Simulation summary

formula, space group, case, method, remark, result, experiment
TaN, P-62m, -, PET-MAD-S 1.6 (machine-learned potential), -, "elastic tensor component C44 182.9 GPa; Poisson's ratio (Hill) 0.239; polycrystalline longitudinal sound velocity 6.011 km s⁻¹; speed of sound (shear waves, polycrystal) 3.521 km s⁻¹; θ_D^el 515.6 K", -
δ-CsPbI₃, -, +2.4% shear strain between [001] and [010], PBEsol, -, calculated VBM–CBM gap 2.4 eV, -
orthorhombic sodium tantalum niobium oxide Na₃TaNb₂O₉, #65, -, PBEsol, doubtful, reciprocal of the direction-averaged inverse hole effective mass 1.600 mₑ, -
monoclinic Hg₄Se₃Te, #8, -, LDA, -, calculated VBM–CBM gap 0.0 eV, -
NiZnPb2, P-3m1, -, PBEsol, -, "elastic tensor component C33 121.9 GPa; elastic tensor component C44 36.48 GPa; Poisson's ratio (Hill) 0.321; polycrystalline longitudinal sound velocity 3.136 km s⁻¹; speed of sound (shear waves, polycrystal) 1.609 km s⁻¹; θ_D^el 195.6 K", -
WVS3Se, P3m1, -, PBE+D3(BJ), -, V/N 17 Å3/atom, -
tetragonal MnAu₂ intermetallic, #139, -, PBEsol, -, "near-Fermi-level density of states (DOS, window half-width ≈ 0.2 eV) 0.332 states/eV per atom; average band velocity magnitude at E_F 7.853 10⁵ m/s; spin polarization near E_F -4.65 %; highest spin moment of any atom 3.897 μB", "ordered moment 3.04 μB (tetragonal, for Mn, 290 K)"
Hg2O, Pn-3m, -, WC, -, formation energy from the elements 0.2 eV per atom, -
trigonal AgGaOS, #156, -, PBEsol, -, V/N 16 Å3/atom, -
BSb, -, sheet, LDA, -, ionisation energy 4.7 eV, -
tetragonal magnesium cadmium zinc telluride MgCd₂ZnTe₄, #82, -, PET-OMAD-S+D3(BJ) (machine-learned potential), -, compression modulus 45 GPa, -
orthorhombic CoCu₂Al intermetallic, #65, -, PBE, -, magnetic moment per atom 0.4 μB per atom, -
alpha-SnSe, -, +2.25% uniaxial strain along [010], rev-vdW-DF2, -, maximum first-shell Se–neighbour separation r_max 2.854 Å; mean lateral strain ε_lat -0.860 %, -
rhombohedral sodium chromium sulfide NaCrS₂, #166, on the lattice of NaCrSe2, LDA, -, magnetic moment per atom 0.8 μB per atom, -
trigonal Sc₂Ge₂Te₅, #164, -, PBE, -, reciprocal of the direction-averaged inverse hole effective mass 0.678 mₑ, -
rhombohedral scandium iron oxide ScFe₃O₆, #146, -, CHGNet 0.3.0 (machine-learned potential), -, V/N 11 Å3/atom, -
zinc blende InAs, #216, +1.5% biaxial strain in the (110) plane, PBE, -, energy relative to the unstrained structure 3.441 meV atom⁻¹; average in-plane stress (tensile positive) 1.421 GPa, -
hexagonal tantalum cobalt silicide Ta₂Co₃Si, #194, -, PBE, -, magnetic moment per atom 0.0 μB per atom, -
trigonal In₂AlP₂As, #156, -, PBEsol, -, reciprocal of the direction-averaged inverse hole effective mass 0.143 mₑ, -
tetragonal MoFeCo₃Cu₃ intermetallic, #115, -, LDA, -, "near-Fermi-level density of states (DOS, window half-width ≈ 0.2 eV) 1.009 states/eV per atom; spin polarization near E_F -39.24 %; highest spin moment of any atom 2.660 μB", -
In3SbSe6, -, "sheet, on the lattice of Bi3SbSe6", PBE, -, ionisation energy 5.9 eV, -
SnSi9, I-4m2, -, GFN1-xTB (tight binding), -, V/N 23 Å3/atom, -
orthorhombic Mn₂Fe₂PdNi₁₁ intermetallic, #38, -, SevenNet-l3i5 (machine-learned potential), -, formation energy from the elements -0.1 eV per atom, -
Bi2V4O11, C2/m, -, r²SCAN, -, "calculated band gap on the k-point mesh, which may exceed the true gap (0 if below 0.1 eV) 0.00 eV", -